Simulation summary

We ran r2SCAN+rVV10 on Ni$_{5}$GeSe$_{2}$ in I4/mmm, #139 and found that its volume-normalised absorption cross-section of a small spherical particle in water over 400–700 nm is 23 μm²/μm³ and its volume-normalised absorption cross-section of a small spherical particle in water over 700–1350 nm is 3.6 μm²/μm³.

When Ca$_{5}$Au$_{2}$Sb$_{5}$ in C2/m, #12 is calculated with r2SCAN+rVV10, the volume-normalised absorption cross-section of a small spherical particle in water over 400–700 nm is 14 μm²/μm³ and the volume-normalised absorption cross-section of a small spherical particle in water over 700–1350 nm is 4.5 μm²/μm³.

When Y2MgIr2 in Immm is calculated with DFT-r2SCAN, the volume-normalised absorption cross-section of a small spherical particle in water over 400–700 nm is 15 μm²/μm³ and the volume-normalised absorption cross-section of a small spherical particle in water over 700–1350 nm is 6.1 μm²/μm³.

We ran r2SCAN+rVV10 on rock-salt HgTe in Fm-3m and found that its volume-normalised absorption cross-section of a small spherical particle in water over 400–700 nm is 8.1 μm²/μm³ and its volume-normalised absorption cross-section of a small spherical particle in water over 700–1350 nm is 8.9 μm²/μm³.